the abstraction MoO2Br2(g) + GeH3(g) → MoO2Br(g) + GeH3Br(g) was studied in collision-limit rate theory on PBE0-D3(BJ)//ωB97X-D3(BJ) (remark: not checked against measurements; no saddle was found, and the real rate may be far lower), where its log10 of the upper-bound bimolecular rate constant in cm³/(molecule·s) at 100 °C (high-pressure limit) equals -9.7, its log10 of the upper-bound bimolecular rate constant in cm³/(molecule·s) at 200 °C (high-pressure limit) equals -9.6, its log10 of the upper-bound bimolecular rate constant in cm³/(molecule·s) at 300 °C (high-pressure limit) equals -9.5 and its log10 of the upper-bound bimolecular rate constant in cm³/(molecule·s) at 400 °C (high-pressure limit) equals -9.5.
the protolytic elimination of HF from InF3 + CH3CH2OH to form In(CH3CH2O)F2 in the gas phase was studied in collision-limit rate theory on PW6B95-D3(BJ)//ωB97X-D3(BJ) (remark: the same calculation in ωB97M-V missed its lab check on rates; no saddle was found, and the real rate may be far lower; the pair may be trapped as a complex), where its log10 of the upper-bound bimolecular rate constant in cm³/(molecule·s) at 100 °C (high-pressure limit) equals -12.2, its log10 of the upper-bound bimolecular rate constant in cm³/(molecule·s) at 200 °C (high-pressure limit) equals -11.7, its log10 of the upper-bound bimolecular rate constant in cm³/(molecule·s) at 300 °C (high-pressure limit) equals -11.4 and its log10 of the upper-bound bimolecular rate constant in cm³/(molecule·s) at 400 °C (high-pressure limit) equals -11.2.
the exchange reaction HfH3Cl(g) + BH3(g) → HfH4(g) + BH2Cl(g) was studied in collision-limit rate theory on r²SCAN-D4//ωB97X-D3(BJ) (remark: not checked against measurements; no saddle was found, and the real rate may be far lower; the pair may be trapped as a complex), where its log10 of the upper-bound bimolecular rate constant in cm³/(molecule·s) at 100 °C (high-pressure limit) equals -27.3, its log10 of the upper-bound bimolecular rate constant in cm³/(molecule·s) at 200 °C (high-pressure limit) equals -23.5, its log10 of the upper-bound bimolecular rate constant in cm³/(molecule·s) at 300 °C (high-pressure limit) equals -21.0 and its log10 of the upper-bound bimolecular rate constant in cm³/(molecule·s) at 400 °C (high-pressure limit) equals -19.3.
the gas-phase ligand exchange CoCl2 + SiH3N(CH3)2 → Co(N(CH3)2)Cl + SiH3Cl was studied in collision-limit rate theory on PW6B95-D3(BJ)//ωB97X-D3(BJ) (remark: not checked against measurements; no saddle was found, and the real rate may be far lower), where its log10 of the upper-bound bimolecular rate constant in cm³/(molecule·s) at 100 °C (high-pressure limit) equals -13.8, its log10 of the upper-bound bimolecular rate constant in cm³/(molecule·s) at 200 °C (high-pressure limit) equals -12.7, its log10 of the upper-bound bimolecular rate constant in cm³/(molecule·s) at 300 °C (high-pressure limit) equals -12.0 and its log10 of the upper-bound bimolecular rate constant in cm³/(molecule·s) at 400 °C (high-pressure limit) equals -11.5.